Calculated properties

titanium-doped wurtzite GaN (18.8% of the cation sites) with 6.25% compensating cation vacancies, zero external stress, random alloy modelled by one Ga36Ti9N48 SQS | HSE06 (remark: not checked against measurements) | electromechanical coupling coefficient k_t²: 3.1 %
anatase TiO2 (space group I4_1/amd), Cr(Ti) defect | r²SCAN with HSE06 band edges (remark: a further charge may be stable; this method missed its lab check) | max. stable charge state q: 2 e | lower end of the stable charge-state range: -1 e
Si(110), with one H on each top Si atom, SiH3Cl adsorbed, 1.25 nm² cell, gas at 10 Pa | transition-state theory on ωB97M-V//r²SCAN+rVV10 (remark: not checked against measurements) | log10 of the fractional coverage of physisorbed or chemisorbed intact molecules in equilibrium with the gas at 250 °C, not counting reactions: -8.8
cubic SrTiO3 (space group Pm-3m), Y on Sr's site, with the pure elements as reservoirs | rev-vdW-DF2 with HSE06 band edges (remark: not checked against measurements) | defect formation energy at mid-gap: -1.78 eV | preferred defect charge q with the electron chemical potential at mid-gap: 1 e
gas-phase reaction TeH(NCO) → Te + HNCO | ωB97M(2)//PBE0-D3(BJ) (remark: not checked against measurements; the products need a change of spin) | H_TS − H_reactants at 298 K, single step: 169.5 kJ/mol
sapphire (Al2O3), H(i)-C(O) complex, charge +3, C1 symmetry, local vibrational mode: the 2nd highest of 4, a bend or wag of H across its bond to C | r2SCAN | kinetic energy distribution (KED) fraction for the H atom in the defect: 0.88 | kinetic energy distribution (KED) fraction for the C atom in the defect: 0.08 | polar angle θ of the displacement relative to c (defect H): 16 deg
unsupported 6-cation-layer (001) slab cleaved from ferroelectric o-ZrO2 (Pca21), polar c axis, Cl⁻ adsorption on the positive face and H⁺ adsorption on the negative face, 1 of each per 27 Å² surface cell | r²SCAN on r²SCAN+rVV10 geometries (remark: not checked against measurements; rough, as the bare film leaves this phase) | reaction energy relative to the bare film per pair of charges added to the surfaces, with uptake of HCl (negative if favorable): -1.564 eV
amorphous In-Ga-Zn oxide (In:Ga:Zn = 1:3:2), O atom (bonded to 3 In and 1 Zn; 3.17 Å from the defect) at an O vacancy holding one H (charge +1; as H on metal; the missing O was bonded to 1 In and 2 Ga; nearest metals Ga at 1.9 Å, Ga at 1.9 Å, In at 2.7 Å, Zn at 3.4 Å and In at 3.5 Å) | HSE06 on r²SCAN geometries (remark: such values missed their lab check; a learned potential made the glass) | electric quadrupole coupling constant C_Q of the O-17 nucleus: -3.07 MHz
wurtzite AlN alloyed with Sc at 8.33% of the cation sites, cell relaxed to zero stress, single Al44Sc4N48 SQS, all units switched together via the layered hexagonal phase | HSE06 on r²SCAN+rVV10 geometries (remark: not checked against measurements) | ΔE_sw (switching barrier): 180.4 meV per formula unit
Sn/1T-ZrS2 monolayer with one upper-face S monovacancy (one Sn atom, no substrate) | HSE06+rVV10 on r²SCAN+rVV10 geometries (remark: the same calculation in r2SCAN+rVV10 missed its lab check) | binding energy at the most stable site, relative to the free atom (positive = bound): 3.09 eV | E_TS (through-sheet penetration, free atom = 0): 0.19 eV | energy at the global minimum site vs. adatom on the pristine sheet: -0.76 eV | energy difference between the penetration transition state and an adatom on the pristine sheet, positive if the transition state is higher: 2.52 eV
WF6 adsorbed on Ru(0001) precovered with 1 ML H in fcc hollows, undissociated, 0.99 molecules/nm² | r²SCAN+rVV10 (remark: not checked against measurements) | E_ads (negative for stable adsorption): -0.37 eV
gas-phase reaction Ru(EtCp)(dmpd) + Si(OH)(NH2)3 → Ru(OSi(NH2)3)(dmpd) + EtCpH, second reactant: a molecular model of a silanol on nitride; surface modeled: silicon nitride; EtCpH: 1-ethylcyclopentadiene, dmpd: 2,4-dimethylpentadienyl | transition-state theory with Eckart tunneling on PBE0-D3(BJ)//ωB97X-D3(BJ) (remark: not checked against measurements; another of the model's groups binds in the highest saddle, which may lie too low; part of the path wasn't followed, so the barrier may be higher) | common logarithm of the high-pressure limiting rate coefficient in cm³ molecule⁻¹ s⁻¹ at 100 °C: -34.1 | common logarithm of the high-pressure limiting rate coefficient in cm³ molecule⁻¹ s⁻¹ at 200 °C: -30.5 | common logarithm of the high-pressure limiting rate coefficient in cm³ molecule⁻¹ s⁻¹ at 300 °C: -28.2 | common logarithm of the high-pressure limiting rate coefficient in cm³ molecule⁻¹ s⁻¹ at 400 °C: -26.5
α-cristobalite SiO2(101) with 4.9 single silanols per nm², C atom (in C2H5Zn; bonded to 2 H, C and Zn) of the adsorbed product of the step O-SiMe3* + ZnEt2 → O-ZnEt* + SiMe3Et (earlier: SiMe3(NMe2) binds at O-H and loses NMe2 as HNMe2), coverage 0.61 per nm² | r²SCAN on r²SCAN+rVV10 geometries (remark: the product may have lower forms) | ground-state Bader charge of C: -0.20 e | q_Bader(C) with the core hole (hole charge included): -1.12 e | change in adsorbate Bader electron population from the ground state to the core-hole state (overestimates electron transfer): 0.16
bare, unpassivated (-111) surface of the monoclinic polymorph of HfO2, surface O atom (bonded to 2 Hf, and to Si of the adsorbate; level with the adsorbate-free surface's top heavy atom) beside intact adsorbed SiCl4, at a coverage of 0.76/nm² | r²SCAN on r²SCAN+rVV10 geometries (remark: at best metastable, as a reacted form is lower) | ground-state Bader charge of O: -1.47 e | q_Bader(O) with the core hole (hole charge included): -0.88 e
gas-phase dissociation Hf(NH2)(NMe2) → Hf(NH2) + NMe2 | PBE0-D3(BJ)//ωB97X-D3(BJ) (remark: not checked against measurements) | energy required to break the bond at T = 0 K: 3.84 eV
pristine monolayer hexagonal BN (h-BN), free-standing, with a single palladium atom on it, transition-state structure for through-plane migration across the sheet | r²SCAN+rVV10 | magnitude of z relative to the sheet midplane: 0.38 Å | net atomic charge of Pd from Bader analysis: -0.03 e | Hirshfeld moment on Pd: 0.00 μ_B | net spin magnetization: 0 μ_B | distance of closest approach between Pd and B atoms: 1.96 Å | distance of closest approach between Pd and N atoms: 1.99 Å
the reaction Al(CH3CH(CH2)CH3)3Cl* + TaCl4* → Al(CH3CH(CH2)CH3)2Cl* + Ta(CH3CH(CH2)CH3)Cl4* on Al-terminated Al3Ta(110) | harmonic transition-state theory on RPBE//rev-vdW-DF2 (remark: a pose with a barely broken bond is lower; the surface itself rearranges) | log10(k_rev/s⁻¹) at 300 °C, per site at unit coverages: -0.9
N in place of one Ta atom 4.6 Å below the Ta(110) surface, N relaxes off the site | rev-vdW-DF2 (remark: this method missed its lab check on pure metals) | N-on-Ta defect formation energy E_f (chemical potentials: gas-phase NH3 − 3/2 H2 for N, elemental solid for Ta): 0.66 eV
amorphous InGaZnO4, Zn atom (bonded to 5 O; 3.68 Å from the defect) at interstitial H (charge -1; as H on metal; nearest metals Zn at 1.7 Å, Zn at 1.8 Å, In at 2.2 Å, Zn at 2.5 Å and In at 3.2 Å) | HSE06 on r²SCAN geometries (remark: such values missed their lab check; a learned potential made the glass; usually not the lowest form at this charge) | ⁶⁷Zn quadrupole coupling C_Q (eQV_zz/h): -18.6 MHz
PH* + * → H* + P* on Mo(110), with * a surface site | rev-vdW-DF2 (remark: not checked against measurements) | ΔE_rxn (species adsorbed separately): -0.76 eV
gas-phase dissociative ionization e⁻ + HfCl3(OSiMe3) → HfCl3 + OSiMe3⁺ (rearranged) + 2 e⁻ | ωB97M-V//ωB97X-D3(BJ) (remark: not checked against measurements) | E_th (thermochemical, 0 K): 12.13 eV
polar orthorhombic (Pca21) HfO2 with Y on 6.25% of the cation sites and F on 3.12% of the anion sites, stress-free, one quasi-random Hf30Y2O62F2 cell, lowest unconstrained path found for polarization reversal in 32 formula units | r2SCAN (remark: not checked against measurements) | ΔE_sw (switching barrier): 53.6 meV per formula unit
Zn_2/ML-WSe2 (ML = monolayer), lowest-energy isomer identified, without surface reaction | r²SCAN+rVV10 (remark: this method missed its lab check) | binding energy per atom relative to isolated adatoms (positive = bound): 0.10 eV | detachment energy of one atom to an isolated adatom: 0.20 eV | excess energy per atom relative to the bulk metal: 1.40 eV | E_bind per atom, free-atom reference (positive = stable): 0.28 eV
amorphous Si3N4 surface with 4.3 NH2 nm⁻² and 4.3 NH nm⁻², reaction [C5H7O2]* + Hf(OiPr)4 → OiPr* + [C5H7O2]Hf(OiPr)3 (Hf(OiPr)4 = tetraisopropoxohafnium) at a full inhibitor layer of acetylacetone (enol) (bound by Hacac + NH2* → C5H7O2* + NH3; 3.4 per nm²), less one molecule per cell,, 1.16 nm² surface unit cell, gas-phase pressure of 10 Pa | transition-state theory on rev-vdW-DF2//r²SCAN+rVV10 (remark: not checked against measurements; crowded by its periodic images; its edge-sharing tetrahedra may be unusually reactive; one patch of a glass that a learned potential made; the slab has a lower form; with estimated vibrations) | log10[k(250 °C)/s⁻¹] for the adsorbed precursor state reacting: -16.3